Simulation summary

- Mg2Ir5ZnB2 (space group P4/mbm), (110) surface: RPBE RPBE-calculated carbon adsorption energy ΔE_C* 0.90 eV, RPBE-calculated oxygen adsorption energy ΔE_O* -0.13 eV, RPBE adsorption energy of C relative to that of O 1.03 eV
- NbReSi(11-21) surface (space group P-62m): RPBE RPBE-calculated carbon adsorption energy ΔE_C* 1.08 eV, RPBE-calculated oxygen adsorption energy ΔE_O* -1.18 eV, RPBE adsorption energy of C relative to that of O 2.26 eV